{"formula": "Hf2ZnGe2", "sg": "C2/m", "xc": "DFT-r2SCAN", "permittivity at 633 nm (ε1)": 5.4, "permittivity at 633 nm (ε2)": 22}
{"formula": "V3W5", "sg": "Im-3m", "xc": "DFT-r2SCAN", "bulk modulus [GPa]": 277}
{"formula": "RbNaTe5", "sg": "Cm", "xc": "r2SCAN+rVV10", "calculated least direct gap with spin-orbit coupling [eV]": 0.31}
{"formula": "Sr2PdAg3Zn4", "sg": "P-4m2", "xc": "DFT-r2SCAN", "nearest neighbours (Ag–Zn) [Å]": 2.58, "nearest neighbours (Pd–Zn) [Å]": 2.58, "nearest neighbours (Sr–Pd) [Å]": 3.37}
{"formula": "EuPdGe3", "sg": "I4mm", "xc": "r2SCAN+U", "mean spins with what they induce (Eu) [μB]": 7}
{"formula": "Y2Fe2B2C", "sg": "C2/m", "xc": "DFT-r2SCAN", "states at the Fermi level [per eV per atom]": 0.32}
{"formula": "BaIn2As2", "sg": "R-3m", "xc": "r2SCAN+rVV10", "mean Bader charge (Ba) [e]": 1.30, "mean Bader charge (In) [e]": 0.56, "mean Bader charge (As) [e]": -1.21}
{"formula": "MgScZr2N4", "sg": "Imma", "xc": "DFT-r2SCAN", "colour CIELAB (L*)": 38, "colour CIELAB (a*)": -4, "colour CIELAB (b*)": -26, "colour CIELAB (C*)": 27}